monoclinic hafnia, C_{O}–Lu_{Hf} pair, charge +3, at a 3-fold site of O, C1 symmetry, local vibrational mode: the highest of 3 | PBEsol at r²SCAN's lattice (remark: its lab check passed, but had no case like this; the structure may be metastable in r2SCAN) | ν_harm 1261 cm-1
reaction of Si(OH)3(OCH3) with H2O in water to give CH3OH and Si(OH)4, 1 M in pure H2O, no dissociation, no explicit solvent waters | r²SCAN-D4/SMD//B3LYP-D4 (remark: checked against only a few measurements) | change in Gibbs energy on reaction at 25 °C -10.4 kJ/mol
1T-hafnium disulfide, Sn_{S} | hybrid DFT (HSE06) (remark: a further charge may be stable; a charge may not be stable) | lowest stable net charge -1 e
aqueous cleavage of the Ge-Ge bond of GeH2(GeH3)-GeH3 (a cluster model of germanium) by HF with HCl, 1 M pre-complexed etchant, +3 explicit H2O, direct reaction, no adduct formed | LC-ωPBE-D3(BJ)/SMD//B3LYP-D4 (remark: this method missed its lab check; ωB97M-V's barriers for Ge and SiGe are far above those from measured etch rates) | overall free-energy barrier ΔG‡ (25 °C, largest climb from the reactants or any earlier minimum) 172.2 kJ/mol | log10(k_Eyring/s⁻¹) per bond at 25 °C with 1 mol/L pre-associated etchant -17.4
zinc-blende GaAs in F-43m, P on Ga's site, net spin 0 μB at charge +2 and 1 μB at charge +1 | DD-r²SCAN (remark: such values missed their lab check) | Eem for electron capture at q = +2 (vertical, if radiative) 0.50 eV | vertical defect-to-conduction-band transition energy, initial charge +1 0.90 eV | classical (Franck-Condon) emission energy for radiative hole capture at charge +1 0.45 eV | E_opt (vertical), hole photoionization to the valence band from charge +2 0.85 eV
Ga-site-doped InGaZnO4 (R3m, Al/(Al + Ga) = 4 at.%, N_Al = 4.9×10²⁰ cm⁻³), layered Ga/Zn ordering, periodically repeated neutral impurities, r2SCAN lattice of the pure host crystal, spin-orbit coupling not included | DFT (r2SCAN) (remark: not checked against measurements) | v_doped/v_undoped (conduction band velocity, supercell folding corrected, at the filling level for one electron per dopant) 0.99 | spectral weight retained by the unfolded CB at the energy that one electron per dopant would fill it to 100 % | proportion of conduction-band wavefunction weight on Al sites at EF assuming one electron per dopant 0.2 % | pre-doping CB weight on the replaced atom at EF for 1 e⁻ per dopant 0.6 %
an extra Ru atom in amorphous sp²-bonded BN, mean over cells' lowest sites | DD-PBE0 on r²SCAN geometries (remark: not checked against measurements; the glass is a bond-switching model; this method may prefer other sites) | transition level ε(+2/+1) measured from the VBM 1.08 eV | transition level ε(+1/0) measured from the VBM 2.14 eV
AlH(N(CH3)2)2 adsorbed on Al-terminated RuAl(100) | r²SCAN+rVV10//rev-vdW-DF2 (remark: the same calculation in rev-vdW-DF2 missed its lab check on binding energies) | Gibbs free energy change on adsorption (harmonic) at 200 °C and 10 Pa -2.00 eV | Gibbs free energy change on adsorption (harmonic) at 300 °C and 10 Pa -1.68 eV | Gibbs free energy change on adsorption (harmonic) at 400 °C and 10 Pa -1.36 eV
gas-phase reaction GeH2 → GeH + H | PBE0-D3(BJ) | reactant Ge-H distance to the leaving group 1.589 Å | Σ(Wiberg-Mayer bond orders) to the leaving ligand 0.99 | relaxed force constant (1/compliance constant) of the scissile bond 214 N/m | QTAIM charge of the leaving ligand in the reactant -0.40 e | bond snapping energy (electronic, unrelaxed fragments) 295 kJ/mol
β-gallium(III) oxide, C_{O}–V_{O} pair, charge -2, at a 4-fold site of O and a 3-fold site of O, C1 symmetry, atom: the defect's C, with 4 Ga as neighbours | DFT (r2SCAN) | highest single-atom vibrational wavenumber with all other atoms frozen 895 cm-1 | single-atom vibrational frequency along the axis of intermediate stiffness with all other atoms frozen 682 cm-1 | lowest principal Einstein frequency of the atom with the rest of the lattice held fixed 646 cm-1
underdense amorphous InGaZnO4 of density 5.53 g/cm³, O atom (bonded to 2 In, 1 Ga and 1 Zn; to 1 In, 1 Ga and 1 Zn without the defect; 3.11 Å from the defect) at an O vacancy holding one H (charge +1; as H on metal; the missing O was bonded to 2 In and 1 Ga; nearest metals In at 2.0 Å, In at 2.2 Å, Ga at 2.9 Å, Ga at 3.1 Å and Zn at 3.2 Å) | DFT (r2SCAN) (remark: not checked against measurements; a learned potential made the glass; without the cell's charged background, about 0.2 eV higher per unit of positive charge; with the core hole its sign may differ) | initial-state O 1s core-level binding energy shift relative to the O average in the defect-free film 0.14 eV | O 1s binding energy shift without final-state effects, relative to the same atom in the absence of the defect 0.06 eV
isolated Mo atom on a suspended pristine 1T-HfS2 monolayer | r²SCAN+rVV10 (remark: this method missed its lab check; may not be converged) | binding energy at the most stable site, relative to the free atom (positive = bound) 3.06 eV | penetration transition-state energy vs. free atom -0.22 eV | energy at the most stable site relative to bulk Mo 2.93 eV | energy relative to bulk Mo at the transition state for passing through 5.78 eV
third intermediate in the aqueous cleavage of the Ge-Ge bond of GeHF2-GeH3 (a cluster model of germanium) by F⁻, 3 further explicit waters, etchant at 1 mol/L, associative path; at this point: with the bond broken and a new group on the center | ωB97M-V/SMD//B3LYP-D4 | charge of the central Ge in Knizia's intrinsic atomic orbital scheme 1.62 e | intrinsic atomic orbital (IAO) charge of the departing germanium -0.36 e | Wiberg bond order of the new Ge–O bond 0.43
bare TiN(100), (benzene)(1,3-cyclohexadiene)ruthenium adsorbed, 1.16 nm² cell | r²SCAN+rVV10 (remark: the adsorbed molecule has a nearly broken bond) | closest approach of the molecule's Ru to any surface N atom 2.07 Å | closest approach of the molecule's H to any surface Ti atom 1.95 Å | closest approach of the molecule's C to any surface Ti atom 2.53 Å | max. Δd/d0 of the molecule's Ru-C bonds on adsorption 78 % | net Bader charge of the adsorbed molecule -0.66 e
AlMe3 adsorbed on GaN(0001), with OH on three in four of the top Ga atoms and H2O on the rest, coverage 0.95 per nm², reacted: split into AlCH3 (on O) and C2H6 (unbound), 2 Al-C bonds opened and 1 C-C bond formed | rev-vdW-DF2//r²SCAN+rVV10 (remark: not checked against measurements; electrons probably enter the slab's conduction band, so it's sensitive to the cell and method; the slab has an unscreened polarization field; counts from the monomer, though the vapour can be largely dimers; the surface is metastable, as it has a lower form; other products may be lower) | reactive adsorption energy relative to the gas-phase molecule (negative = exothermic) -1.75 eV
Hf0.5Zr0.5O2:Ga,F (P21/c monoclinic) with 6.25% cation-site Ga and 3.12% anion-site F, fully relaxed Hf15Zr15Ga2O62F2 supercell, one special quasi-random structure | DFT-LDA (remark: not checked against measurements) | energy above the polar orthorhombic phase (Pca2_1) -35.0 meV per formula unit
bare Au(111) surface, ordered monolayer of the phosphonic acid C10H6F17O3P (R-PO(OH)2 → RPO3H* + ½ H2, R = 1H,1H,2H,2H-perfluorodecyl) | BEEF-vdW on rev-vdW-DF2 geometries (remark: not checked against measurements; without the herringbone reconstruction; a small difference, which magnifies errors) | ΔE per added molecule (2.29 → 2.75 molecules/nm², ΔE < 0 favorable) -1.2 eV | ΔE per added molecule (2.75 → 3.43 molecules/nm², ΔE < 0 favorable) -0.7 eV
Al2O3/Al0.25Ga0.75N(0001) stack, O atom (bonded to 3 Al at 1.80 to 1.89 Å; 2.6 Å from the defect's centre; 1.2 Å into the amorphous Al2O3 from the interface at the N face (000-1) of Al0.25Ga0.75N) at an O vacancy (charge +2; 2.9 Å into the amorphous Al2O3 from the interface at the N face (000-1) of Al0.25Ga0.75N) in a stack | HSE06 ΔSCF (remark: atoms' shifts narrowly missed their lab check; one small model of the interface; the glass has partly ordered; includes a wider rearrangement of the stack; atoms move off their sites) | O 1s CLS vs. mean BE inside defect-free a-Al2O3 1.64 eV
α-cristobalite SiO2(101) with 4.9 single silanols per nm², etch step (*O)3Sn(OH) + HF(g) → (*O)3SnF + H2O(g) (HF replacing OH; Sn in place of the reacting Si atom), 1.63 nm² cell | HSE06-D3(BJ)//r²SCAN+rVV10 with a CCSD(T) cluster correction (remark: r2SCAN+rVV10 missed its lab check on barriers; a higher saddle may lie on the way; the saddle covers only a later part of the step; the saddle covers only part of the step) | ΔE‡_rev (adsorbed products → TS) 0.13 eV
NiSi (nickel monosilicide) in Pnma, isolated 1.11 nm thick (001) slab, [010] transport at 300 K, 16 atomic layers, two Si-terminated surfaces with an as-cut outer Si–Ni interlayer distance of 0.59 Å | DFT (r2SCAN) (remark: not checked against measurements) | ballistic conductance per unit width at E − EF = -0.2 eV 7.11 G₀/nm | ballistic conductance per unit width at E − EF = -0.1 eV 6.57 G₀/nm | ballistic conductance per unit width at E − EF = +0.1 eV 7.60 G₀/nm | ballistic conductance per unit width at E − EF = +0.2 eV 8.33 G₀/nm
Ru solutes at the symmetric Σ11 (113)[1-10] tilt boundary in fcc Cu, substitutional (Cu replaced), solute loading 4.72 atoms per nm² | r²SCAN + Landauer transport (remark: this method missed its lab check on pure metals' clean boundaries; the solute hardly binds there; the solute's site lies off the boundary plane; may not be converged) | solute-induced increase in specific grain boundary resistance 0.543 fΩ m² | RA 0.608 fΩ m² | average electron reflection coefficient 40.8 % | Landauer–Büttiker conductance per unit area 0.6713 ×10¹⁵ S/m²
elementary reaction SiF* → F* + Si* on the Si-terminated (011) surface of PtSi in the b < a < c axis setting | optB88-vdW//rev-vdW-DF2 (remark: the same calculation in rev-vdW-DF2 missed its lab check) | ETS − EIS, with the adsorbed reactant as initial state 0.76 eV
short-circuited IrAl(001)/Al0.67Sc0.33N(0001)/IrAl(001) capacitor with a wurtzite film and Ir-terminated electrodes, 8 cation monolayers, alloy ordered with zigzag chains of the minor cation, misfit taken up by straining the CsCl-type IrAl, atomically abrupt interfaces, no domain walls | r²SCAN+rVV10 (remark: not checked against measurements) | bulk ⟨Δz⟩ (mean out-of-plane polar cation–anion offset) 0.50 Å
WSi2 (tungsten disilicide) in I4/mmm, vacancy-mediated Au diffusion, W-site substitutional–vacancy pair, vacancy also on the W site | optB86b-vdW on r²SCAN geometries (remark: not checked against measurements; an upper bound; activation energies built on it missed their lab check) | migration barrier within the (001) plane 6.45 eV | upper limit on the migration energy for diffusion in all three dimensions 7.47 eV | maximum saddle-point energy of the dopant-moving jumps, with the lowest dopant–vacancy pair as zero 2.07 eV